1. Y2MnSe4 [I41/amd, tetragonal], Ga at the Mn position, substitution level 1/4: r2SCAN+rVV10 substitution energy 1.2 eV
2. ordered PbS0.2Se0.8 [I4/m, tetragonal], Sb at the Pb position (next to 2 S and 4 Se), substitution level 1/15: DFT (PBEsol) substitution energy 1.2 eV
3. NbPt2 [Immm, orthorhombic], Pb at the Pt position, substitution level 1/18: MS1 (remark: doubtful: it includes the strain energy of another functional's geometry) substitution energy 2.3 eV
4. Pt2In3 [P-3m1, trigonal], Sn at the In position (11-fold site), substitution level 1/18: DFT (PBEsol) substitution energy 0.2 eV
5. LaAgCdP2 [P3m1, trigonal], Mg at the Ag position, substitution level 1/9: HSE06 hybrid DFT (remark: doubtful: it includes the strain energy of another functional's geometry) substitution energy -0.3 eV
6. Ru2ZnAl3 [P4/mmm, tetragonal], Mg at the Zn position, substitution level 1/4: HSE06 hybrid DFT substitution energy 0.4 eV
7. Mo2SSeTe2, Bi substituting for Se in a sheet, 1 in 6: N12 (remark: doubtful: it includes the strain energy of another functional's geometry) substitution energy 2.0 eV
8. Pd2BiO4 [P-1, triclinic], Pt at the Pd position (site 3 of 4), substitution level 1/8: r2SCAN+SOC (remark: doubtful: it includes the strain energy of another functional's geometry) substitution energy 0.2 eV
9. HfRh6Sn [P4/mmm], Pb substituting for Sn, 1 in 4: HSE06 hybrid DFT substitution energy 1.2 eV
10. V5CAs3 [P63/mcm, hexagonal], Mo at the vanadium position (8-fold site), substitution level 1/20: r2SCAN+rVV10 (remark: doubtful: it includes the strain energy of another functional's geometry) substitution energy 1.1 eV
11. Y3O [R-3c], F substituting for O, 1 in 8: BEEF-vdW substitution energy 0.8 eV
12. CaF2 [Fm-3m], Er substituting for Ca, 1 in 8: r2SCAN meta-GGA (remark: doubtful: it includes the strain energy of another functional's geometry) substitution energy 1.4 eV